Simulation summary

L21 AlCu2Ti, +3% uniaxial strain along [110], other dimensions held by r²SCAN => average distance from each atom to its closest neighbor 2.586 Å, minimum first-shell distance around Cu 2.582 Å, longest Cu bond length in the first coordination shell 2.649 Å
HV2 (C222), on the lattice of Ta2H by r²SCAN => average distance from each atom to its closest neighbor 1.987 Å, average distance from the V site to its 2 nearest neighbors 1.987 Å
F6GeLiRb (P312), on the lattice of CsLiGeF6 by r²SCAN => average distance from each atom to its closest neighbor 1.964 Å, average distance from the Rb site to its 6 nearest neighbors 2.946 Å
As6GaIn5 (P31m), on the lattice of In5GaP6 by r²SCAN => average distance from each atom to its closest neighbor 2.477 Å, average distance from the As site to its 4 nearest neighbors 2.526 Å
CuNi2Ru (P-6m2), -2.25% uniaxial strain along [1-100], other dimensions held by r²SCAN => average distance from each atom to its closest neighbor 2.495 Å, minimum first-shell distance around Ru 2.515 Å, longest Ru bond length in the first coordination shell 2.576 Å
1T-PtS2 (P-3m1), +1.5% shear strain between [1-100] and [0001] by HSE06+D3 => average distance from each atom to its closest neighbor 2.370 Å, minimum first-shell distance around S 2.370 Å, longest S bond length in the first coordination shell 2.372 Å
SeSn3Te2 (C2/c), on the lattice of Pb3SeTe2 by r²SCAN => average distance from each atom to its closest neighbor 3.060 Å, average distance from the Sn site to its 6 nearest neighbors 3.214 Å
CdCl4Na2 (Cmmm), on the lattice of Na2CdBr4 by r²SCAN => average distance from each atom to its closest neighbor 2.752 Å, average distance from the Cl site to its first coordination shell 2.874 Å
ordered chalcopyrite P2SnZn, +3% uniaxial strain along [110], other dimensions held by r²SCAN => average distance from each atom to its closest neighbor 2.429 Å, minimum first-shell distance around Zn 2.395 Å, longest Zn bond length in the first coordination shell 2.422 Å
C4Nb2TaV (Pmm2), on the lattice of TiNb2TaC4 by GGA-PBEsol => average distance from each atom to its closest neighbor 2.178 Å, average distance from the V site to its 6 nearest neighbors 2.177 Å
C2CsCu (P4/mmm), on the lattice of RbCuC2 by r²SCAN => average distance from each atom to its closest neighbor 1.891 Å, average distance from the Cs site to its 8 nearest neighbors 3.244 Å
BrH4IRb6 (C2/m), on the lattice of Cs6H4IBr by r²SCAN => average distance from each atom to its closest neighbor 3.275 Å, average distance from the Rb site to its 6 nearest neighbors 3.407 Å
C2Mo4SiZn (P-6m2), on the lattice of Mo4ZnGaC2 by r²SCAN => average distance from each atom to its closest neighbor 2.269 Å, average distance from the Si site to its 12 nearest neighbors 2.824 Å
IIn3STe (P3m1), on the lattice of In3TeSeS by GGA-PBEsol => average distance from each atom to its closest neighbor 2.861 Å, average distance from the I site to its 6 nearest neighbors 3.119 Å
1T-SnSe2 (P-3m1), +3% biaxial strain in the (0001) plane, other dimensions held by r²SCAN+D3(BJ) => average distance from each atom to its closest neighbor 2.748 Å, minimum first-shell distance around Se 2.748 Å, longest Se bond length in the first coordination shell 2.748 Å
Ruddlesden–Popper O10Sr4Ti3, +1% biaxial strain in the (001) plane, other dimensions held by r²SCAN => average distance from each atom to its closest neighbor 2.116 Å, minimum first-shell distance around Ti 1.940 Å, longest Ti bond length in the first coordination shell 1.991 Å
S4SnTi (P3m1), -3% biaxial strain in the (0001) plane, other dimensions held by r²SCAN+D3(BJ) => average distance from each atom to its closest neighbor 2.465 Å, minimum first-shell distance around S 2.420 Å, longest S bond length in the first coordination shell 2.510 Å
As3CuGe2 (Cc), on the lattice of CuSn2As3 by r²SCAN => average distance from each atom to its closest neighbor 2.496 Å, average distance from the Ge site to its 4 nearest neighbors 2.590 Å
SbTe2Y3 (P-3m1), on the lattice of In3SbTe2 by r²SCAN => average distance from each atom to its closest neighbor 3.065 Å, average distance from the Y site to its 6 nearest neighbors 3.087 Å
FrScSe2 (R-3m), on the lattice of FrLuSe2 by r²SCAN => average distance from each atom to its closest neighbor 3.030 Å, average distance from the Sc site to its 6 nearest neighbors 2.805 Å
Mg2Y2Au2AgZn (P-4m2), on the lattice of Mg2Sc2Au2AgZn by r²SCAN => average distance from each atom to its closest neighbor 2.861 Å, average distance from the Y site to its 8 nearest neighbors 2.870 Å
ordered SnSe0.25Te0.75 (P4/mmm), on the lattice of Pb4SeTe3 by r²SCAN => average distance from each atom to its closest neighbor 3.174 Å, average distance from the Sn site to its 6 nearest neighbors 3.228 Å
Ga7NP3Sb3 (R3m), on the lattice of Ga7NP3As3 by r²SCAN => average distance from each atom to its closest neighbor 2.261 Å, average distance from the Sb site to its 4 nearest neighbors 2.486 Å
MoSi2 (P4/mmm), on the lattice of MoAl2 by r²SCAN => average distance from each atom to its closest neighbor 2.658 Å, average distance from the Si site to its 6 nearest neighbors 2.687 Å